First-principles data

When a neutral Ru vacancy (11-fold site) in ScRu6P4 (P-6m2) (33-atom cell) is calculated with r²SCAN+SOC, the near-Fermi-level density of states (DOS, window half-width ≈ 0.4 eV) is 0.482 states/eV per atom.
We ran r2SCAN meta-GGA on neutral F at an interstitial site (F_i) in Mg2CuAs2O8 (P-1, #2) (supercell of 26 atoms) and found that its largest host-atom relaxation distance is 0.578 Å.
When a B4P2AsSb(11-20) slab (R3m, #160) (thickness t = 8.4 Å) is calculated with HSE06 hybrid DFT (remark: doubtful: it includes the strain energy of another functional's geometry), the surface energy per unit area is 1.41 J/m².
When ScNi2Sb (P63/mmc, #194) is calculated with DFT-LDA (remark: doubtful: it includes the strain energy of another functional's geometry), the E_f is -0.59 eV/atom.
When a neutral Sb vacancy defect (VSb) in In4P3Sb (R3m, #160) (32-atom supercell, elemental reference states) is calculated with r²SCAN+D3(BJ) (remark: doubtful), the energy of formation is 1.80 eV.
When a Zr8CN2(001) slab (C2/m, #12) (thickness t = 4.9 Å) is calculated with r2SCAN meta-GGA, the nearest-neighbor distance averaged over all atoms is 2.244 Å, the extent of the slab's atomic coordinates along the surface normal is 2.687 Å and the minimum atomic pair distance r_min is 2.217 Å.
When the (101) surface of MgSc5Ir4 (P4/mmm) (12.3 Å film) is calculated with HSE06 hybrid DFT, the computed band-gap energy is 0.00 eV.
We ran DFT (PBEsol) on an Ag dopant on an Au site (AgAu) (5-fold site) in Sr2Au3Sn4Ge (C222, #21) (on 1 of 9 sublattice sites) and found that its substitution energy is 0.57 eV.
When neutral In on the P site (InP) (next to 4 In) in In6AlP2As5 (Cm, #8) (42-atom supercell, elemental reference states) is calculated with BEEF-vdW (remark: doubtful: it includes the strain energy of another functional's geometry), the energy of formation is 2.61 eV.
When a neutral Ga-on-Al antisite (site 2 of 2) in Ir5GaAl4 (P4/mmm) (40-atom cell) is calculated with r²SCAN+D3(BJ)-ATM, the near-Fermi-level density of states (DOS, window half-width ≈ 0.4 eV) is 0.358 states/eV per atom.
We ran SevenNet-l3i5 (machine-learned potential) on Pd4Au3In2 (C2/m, #12) and found that its atomic volume is 17.4 A^3/atom.
We ran HSE06 hybrid DFT on a Pb2CdSe3(10-10) slab (P-3m1, #164) (thickness t = 14.6 Å) and found that its conduction band minimum below the vacuum level is 3.69 eV.
We ran LAK on TaSbO5 (Pmc21, #26) and found that its electron effective mass m* is 0.47 m_e.
When a PdCo2Ge2(100) slab (P4/mbm, #127) (thickness t = 6.8 Å) is calculated with DFT (PBEsol), the work function Φ is 4.88 eV.
We ran PET-OMAD-S (machine-learned potential) on WMo3Ru4 (P-6m2, #187) (remark: without LO-TO splitting) and found that its top zone-centre optical mode is 245 cm⁻¹.
We ran TM on the (11-20) surface of SrRhAs (P63/mmc) (6.2 Å film) (remark: doubtful: it includes the strain energy of another functional's geometry) and found that its surface energy per unit area is 1.16 J/m².
We ran DFT (PBEsol) on a CaSn2Se3(010) slab (C2/m, #12) (thickness t = 12.7 Å) and found that its conduction band minimum below the vacuum level is 4.43 eV.
When a CoCuAl(100) slab (P21/m, #11) (thickness t = 7.7 Å) is calculated with DFT (PBEsol), the surface energy per unit area is 1.93 J/m².
We ran r2SCAN meta-GGA on a P dopant on an As site (PAs) (site 1 of 2) in Sc8GeAs5 (I-4, #82) (on 1 of 10 sublattice sites) and found that its substitution energy is -0.19 eV.
We ran optB88-vdW on a neutral N interstitial in YNb2Fe2 (I4/mmm) (25-atom cell, from the pure elements) (remark: doubtful: it includes the strain energy of another functional's geometry) and found that its energy of formation is -1.43 eV.
We ran r²SCAN50 on Cu2CdGeTe4 (I-42m, #121) and found that its computed maximum bandgap in the neighbourhood of the Fermi energy is 3.083 eV and its computed energy of the lowest unoccupied state relative to the highest occupied state is 3.083 eV.
We ran r2SCAN meta-GGA on a neutral Mn vacancy defect (VMn) (site 1 of 3) in Mn5FeCo6 (Cmmm, #65) (supercell of 36 atoms) and found that its average outward displacement of the defect's nearest neighbors is -0.131 Å and its largest host-atom relaxation distance is 0.141 Å.
When a Pt3Te8(0001) slab (R-3, #148) (thickness t = 7.2 Å) is calculated with HISS, the near-Fermi-level density of states (DOS, window half-width ≈ 0.2 eV) is 0.284 states/eV per atom.
When a Ba3Mg2(101) slab (P4/mmm, #123) (thickness t = 8.4 Å) is calculated with r2SCAN meta-GGA (remark: doubtful), the near-Fermi-level density of states (DOS, window half-width ≈ 0.2 eV) is 1.189 states/eV per atom.
We ran r2SCAN meta-GGA on a Mn dopant on a Co site (MnCo) (site 3 of 3) in IrCo7Si8 (R3, #146) (on 1 of 14 sublattice sites) and found that its substitution energy is 0.75 eV.
When a Br dopant on a Te site (BrTe) (site 7 of 7) in Bi3Sb3Se2Te7 (P3m1, #156) (on 1 of 21 sublattice sites) is calculated with HSE06+D3(BJ) (remark: doubtful: it includes the strain energy of another functional's geometry), the substitution energy is -0.33 eV.
When the (11-20) surface of NiAgAl3 (R3m) (7.1 Å film) is calculated with EAM (force field), the surface energy per unit area is 1.15 J/m².
When a Zr2Co2Al(010) slab (Immm, #71) (thickness t = 15.6 Å) is calculated with r²SCAN+rVV10, the near-Fermi-level density of states (DOS, window half-width ≈ 0.2 eV) is 0.777 states/eV per atom.
We ran DFT (PBEsol) on a Sb dopant on a Mg site (SbMg) in MgCoF5 (C2/c, #15) (on 1 of 8 sublattice sites) (remark: not the ground state) and found that its substitution energy is 2.97 eV.
We ran BEEF-vdW on a Pt dopant on a vanadium site (Pt_V) in MgV2O4 (I41/amd, #141) (on 1 of 8 sublattice sites) (remark: doubtful: it includes the strain energy of another functional's geometry) and found that its substitution energy is 6.00 eV.
When a Rh dopant on a Te site (RhTe) in TeO3 (R-3c, #167) (on 1 of 8 sublattice sites) is calculated with r²SCAN-L, the computed energy of the lowest unoccupied state relative to the highest occupied state is 0.469 eV.
We ran r2SCAN meta-GGA on a Sr dopant on a Ba site (SrBa) (site 2 of 2) in Ba4NiSbO8 (P2/m, #10) (on 1 of 8 sublattice sites) and found that its computed maximum bandgap in the neighbourhood of the Fermi energy is 0.957 eV and its computed energy of the lowest unoccupied state relative to the highest occupied state is 0.464 eV.